Computed values

triclinic ordered HgAs₁.₂₅P₀.₇₅ (P1) was studied in r2SCAN (remark: doubtful), where its average ε∞ equals 13.56 and its direction-averaged n(0) equals 3.682.

Within PBEsol, monoclinic Sn₂Be₂P₃As (C2) (+1.2% biaxial strain parallel to (001)) (remark: doubtful) is found to have an average ε∞ of 11.94 and a direction-averaged n(0) of 3.455.

trigonal SrBaLi₂As₂ (P3̄m1) was studied in PBEsol (remark: doubtful), where its average ε∞ equals 9.645 and its direction-averaged n(0) equals 3.106.

cubic Sc₄CaSrO₈ (F4̄3m) was studied in PBEsol, where its average ε∞ equals 4.144, its direction-averaged n(0) equals 2.036 and its ne − no equals 0.000.

Within SG4, rhombohedral InK₂CsCl₆ (R3) (+2% biaxial strain parallel to (0001)) is found to have an average ε∞ of 2.481, a direction-averaged n(0) of 1.575 and a ne − no of -0.010.

monoclinic BiSrF₅ (C2/c) was studied in r2SCAN, where its average ε∞ equals 2.822 and its direction-averaged n(0) equals 1.680.

orthorhombic GaInRb₂H₄ (Amm2) was studied in r2SCAN (remark: doubtful: two programs disagree under PBEsol), where its average ε∞ equals 5.440 and its direction-averaged n(0) equals 2.332.

monoclinic PdSrO₃ (C2/m) (+2% (010) biaxial strain, out-of-plane dimension fixed) was studied in r2SCAN+D3(BJ), where its average ε∞ equals 5.455 and its direction-averaged n(0) equals 2.336.

Within r2SCAN, tetragonal SnMg₂GeAs₄ (I4̄) (remark: doubtful) is found to have an average ε∞ of 9.895 and a direction-averaged n(0) of 3.146.

trigonal GaTl₂LiF₆ (P3̄m1) was studied in PBEsol, where its average ε∞ equals 2.951, its direction-averaged n(0) equals 1.718 and its ne − no equals -0.061.

tetragonal CaRb₂F₄ (I4/mmm) was studied in LDA, where its average ε∞ equals 2.138, its direction-averaged n(0) equals 1.462 and its ne − no equals 0.006.

Within AK13, rhombohedral Ba₃SiS₄O (R3m) is found to have an average ε∞ of 3.726, a direction-averaged n(0) of 1.930 and a ne − no of -0.159.

rhombohedral TlNaO₂ (R3m) was studied in PBEsol (remark: doubtful), where its average ε∞ equals 5.147 and its direction-averaged n(0) equals 2.269.

monoclinic Sb₂SSeTe (P2₁/m) was studied in HLE16 (remark: doubtful), where its average ε∞ equals 16.40 and its direction-averaged n(0) equals 4.050.

Within r2SCAN, tetragonal AcBaO₂Br (I4mm) is found to have an average ε∞ of 3.660, a direction-averaged n(0) of 1.913 and a ne − no of -0.104.

cubic YLiC (F4̄3m) was studied in PBEsol (remark: doubtful), where its average ε∞ equals 12.09 and its direction-averaged n(0) equals 3.477.

monoclinic PbGe₂Te₃ (Cm) (-2% biaxial strain parallel to (001)) was studied in PBEsol (remark: doubtful), where its average ε∞ equals 42.19 and its direction-averaged n(0) equals 6.495.

Within EV93, tetragonal Au₂Sr₂SSeF₂ (P4mm) (remark: doubtful) is found to have an average ε∞ of 6.299 and a direction-averaged n(0) of 2.510.

cubic TaKO₃ (+2.4% [001]/[110] shear strain) was studied in HLE16, where its average ε∞ equals 5.527 and its direction-averaged n(0) equals 2.351. Experiment gives unstrained TaKO3 (Pm-3m) an electronic permittivity of 4.592. Experiment gives unstrained TaKO3 (cubic, Pm-3m) a refractive index of 2.24 (single crystal, at 623 nm).

Within PBEsol, rhombohedral BeRb₂Cs₂As₂ (R3̄m) (remark: doubtful) is found to have an average ε∞ of 5.036 and a direction-averaged n(0) of 2.244.

Within PBEsol+D3(BJ), BeZn3S4 (P-43m) is found to have an average ε∞ of 5.904, a direction-averaged n(0) of 2.430 and a ne − no of 0.000.

Within EV93, Ge4SSeTe2 (R3m) (remark: doubtful) is found to have an average ε∞ of 24.70 and a direction-averaged n(0) of 4.970.

monoclinic Au₃Na₂CsBr₆ (C2/m) was studied in PBEsol, where its average ε∞ equals 2.930 and its direction-averaged n(0) equals 1.712.

Within PBEsol+D3(BJ), tetragonal Li₅PSe (P4/mmm) (keeping the Li₅PS lattice) is found to have an average ε∞ of 6.084, a direction-averaged n(0) of 2.467 and a ne − no of 0.010.

Within PBEsol, triclinic Si₃GeS₄Se₄ (P1) is found to have an average ε∞ of 6.415 and a direction-averaged n(0) of 2.533.

monoclinic Rb₂FrI₂Br (Cm) was studied in HLE16, where its average ε∞ equals 2.194 and its direction-averaged n(0) equals 1.481.

triclinic TlPS₂TeSe (P1) was studied in r2SCAN (remark: doubtful), where its average ε∞ equals 8.374 and its direction-averaged n(0) equals 2.894.

rhombohedral Ag₃Rb₂KSb₂ (R3̄m) was studied in PBEsol, where its average ε∞ equals 8.402 and its direction-averaged n(0) equals 2.899.

trigonal Zn₅HgS₅Se (P3m1) was studied in PBEsol (remark: doubtful), where its average ε∞ equals 6.986, its average κL at 300 K equals 3.564 W m⁻¹ K⁻¹, its phonon thermal conductivity κph in the plane normal to c at 300 K equals 4.746 W m⁻¹ K⁻¹, its c-axis lattice thermal conductivity at 300 K equals 1.200 W m⁻¹ K⁻¹, its orientation-averaged phonon thermal conductivity at 300 K for isotopically pure material equals 3.708 W m⁻¹ K⁻¹ and its direction-averaged n(0) equals 2.643.

HfTiN2O (I4mm) (+1.6% biaxial strain in the (110) plane, other dimensions held) was studied in PBEsol (remark: doubtful), where its average ε∞ equals 7.378 and its direction-averaged n(0) equals 2.716.

Within r2SCAN+D4, monoclinic Rb₂TeSOF₄ (Cm) is found to have an average ε∞ of 2.498 and a direction-averaged n(0) of 1.580.

Within r2SCAN, monoclinic ZrMg₂O₄ (C2/m) is found to have an average ε∞ of 3.290 and a direction-averaged n(0) of 1.814.